1. orthorhombic NiGe in Pnma, (010) surface, 5.1 Å film: DFT-LDA nearest-neighbor distance averaged over all atoms 2.283 angstrom, slab thickness between the outermost nuclei 3.333 angstrom, separation of the closest pair of atoms 2.281 angstrom
2. TaMo in Cmmm, (010) face, 11.5 Å thick layer: DFT (PBEsol) nearest-neighbor distance averaged over all atoms 2.720 angstrom, slab thickness between the outermost nuclei 9.242 angstrom, separation of the closest pair of atoms 2.698 angstrom
3. xenotime YPO4 in I41/amd, (110) face, 7.3 Å thick layer: r2SCAN meta-GGA nearest-neighbor distance averaged over all atoms 1.667 angstrom, slab thickness between the outermost nuclei 6.665 angstrom, separation of the closest pair of atoms 1.529 angstrom
4. IrBi2 in P21/c, (010) face, 3.4 Å thick layer: DFT (PBEsol) nearest-neighbor distance averaged over all atoms 2.614 angstrom, slab thickness between the outermost nuclei 2.856 angstrom, separation of the closest pair of atoms 2.595 angstrom
5. CoNiGeSi in P21, (100) face, 9.0 Å thick layer: DFT (PBEsol) nearest-neighbor distance averaged over all atoms 2.315 angstrom, slab thickness between the outermost nuclei 7.766 angstrom, separation of the closest pair of atoms 2.265 angstrom
6. AuI in P42/ncm, 2D form, 3-layer stack: PBE+D3(BJ) nearest-neighbor distance averaged over all atoms 2.665 angstrom, separation of the outermost nuclei along the surface normal 18.41 angstrom, average interlayer spacing 6.992 angstrom
7. NiCuSb2 in P-3m1, (11-20) face, 6.1 Å thick layer: r2SCAN meta-GGA nearest-neighbor distance averaged over all atoms 2.542 angstrom, slab thickness between the outermost nuclei 4.160 angstrom, separation of the closest pair of atoms 2.494 angstrom
8. HfNi2Si2 in I4/mmm, (100) face, 7.4 Å thick layer: DFT (PBEsol) nearest-neighbor distance averaged over all atoms 2.339 angstrom, slab thickness between the outermost nuclei 6.032 angstrom, separation of the closest pair of atoms 2.214 angstrom